crystal & symmetry & case & theory & result & experiment \\
\hline
orthorhombic Ta$_2$LiAgO$_6$ & Cmmm, orthorhombic & pressure: 4 GPa & vdW-DF & effective mass of electrons 0.43 mₑ & - \\
zinc-blende boron phosphide & - & under uniaxial strain of -3% in the [111] direction & DFT-PBEsol & ε$_s$ 9.5 & unstrained BP (cubic, F-43m): static permittivity 11 (298 K) \\